Task: estimate the rev-vdW-DF2 result for SiH3Br* on Si-terminated t-MoSi2(112).
Answer: d_Si–H of the adsorbed species 1.49 angstrom and d_Si–Br of the adsorbed species 2.26 angstrom